Computed values

Within r²SCAN, Mg2Sc3MnS8 [No. 166] is found to have a lattice parameter along the a axis of 7.494 Å and a c of 18.22 Å. Within PET-MAD-S 1.6+D3(BJ) (machine-learned potential), Ba4SiCl4 [No. 12] (remark: without LO-TO splitting) is found to have a highest Γ-point phonon frequency of 248 cm^-1. The (110) facet of V2Rh3 [No. 71] (t_film = 4.3 Å) was studied in r2SCAN+SOC, where its surface energy γ equals 2.15 J m-2. Within rVV10, a two-dimensional (2D) nanosheet of W2Mo3S2Se8 [No. 8] (2-layer stack) is found to have a me* of 0.61 m0. ordered Si0.5Sn0.375Ge0.125 [No. 215] was studied in LAK, where its DOS within ~0.4 eV of EF equals 0.013 states/eV per atom. Within PBEsol, ruthenium [No. 166] is found to have a DOS within ~0.2 eV of EF of 0.851 states/eV per atom and a mean Fermi speed of 5.484 10⁵ m/s. Within r²SCAN, the (010) facet of Au5Cu [No. 38] (t_film = 5.7 Å) is found to have a surface energy γ of 0.88 J m-2. Within r2SCAN+D3(BJ), ordered K2.5Li0.5Sb [No. 166] is found to have an enthalpy of formation of -0.58 eV/atom. Within HSE06, the neutral O vacancy (site 1 of 2) in K4RhO5 [No. 79] (supercell of 30 atoms) is found to have a calculated widest DOS gap near the Fermi level EF of 1.617 eV, a calculated energy gap between occupied and unoccupied states of 1.617 eV, a net spin magnetisation per cell of 9 μB and a maximum local spin moment of 1.568 μB. Within PBEsol, a neutral Pt-on-Cu antisite defect in L13 Pt3Cu (supercell of 32 atoms) is found to have a DOS within ~0.4 eV of EF of 1.007 states/eV per atom. Within r²SCAN, Mg on the In site in InAl5As6 [No. 5] (substitution level 1/4) is found to have a substitutional energy of 0.32 eV. Within r2SCAN+SOC, LaPt2PdSi2 [No. 164] is found to have a DOS within ~0.2 eV of EF of 0.377 states/eV per atom. Within r²SCAN, Al on the Ga site (site 2 of 3) in In3Ga3PAs5 [No. 8] (substitution level 1/9) is found to have a lattice parameter along the a axis of 15.37 Å, a b lattice parameter of 4.115 Å, a c of 9.887 Å, a mean dopant–neighbour distance over the 4 closest atoms of 2.469 Å and a volumetric strain based on volume per atom of -0.047 %. The (100) surface of Tl5Br4I [C2/m] (20.3 Å film) was studied in HSE06, where its surface energy γ equals 0.14 J m-2. Within OFR2, BaSrPt2Al12 [I4/mmm] is found to have a DOS within ~0.4 eV of EF of 0.279 states/eV per atom. A sheet of PdCl2 was studied in HISS, where its calculated widest DOS gap near the Fermi level EF equals 3.445 eV and its calculated energy gap between occupied and unoccupied states equals 3.445 eV. Within vdW-DF3-opt1, Ir on the Pt site (next to 8 Pt and 4 V) in V2Pt3 [No. 139] (substitution level 1/15) is found to have a DOS within ~0.4 eV of EF of 0.820 states/eV per atom. Within r²SCAN, a (100)-oriented film of BaAg2Ge2 (around 9 angstroms thick, outermost silver swapped out for copper) is found to have a work function Φ of 3.46 eV. The (10-11) surface of Ir2Ni3 [R-3m] (9.1 Å film) was studied in r²SCAN, where its work function Φ equals 4.88 eV. Within r²SCAN, Mn on the Ir site (10-fold site) in ZrIrSn [No. 190] (substitution level 1/12) is found to have a lattice parameter along the a axis of 7.351 Å, a c of 7.350 Å, a mean dopant–neighbour distance over the 10 closest atoms of 2.843 Å and a volumetric strain based on volume per atom of -0.535 %. Within PBEsol, neutral B in an interstitial position in NbPdCu4 [No. 216] (supercell size: 24 atoms, reference: pure elements) is found to have a defect formation energy of 1.46 eV. Sn substituting for Ga in CaRh2GaSi [I4mm] (1 in 5) was studied in HSE06, where its DOS within ~0.4 eV of EF equals 0.296 states/eV per atom. Si substituting for C (site 2 of 2) in Hf5C3Sn2 [C2/m] (1 in 9) was studied in r²SCAN, where its lattice parameter along the a axis equals 5.846 Å, its b lattice parameter equals 3.375 Å, its c equals 17.21 Å, its mean dopant–neighbour distance over the 6 closest atoms equals 2.495 Å and its volumetric strain based on volume per atom equals 3.127 %. Within r2SCAN+D3(BJ), a sheet of HgTeCl [P-1] (4 layers) is found to have an ionization potential of 5.52 eV.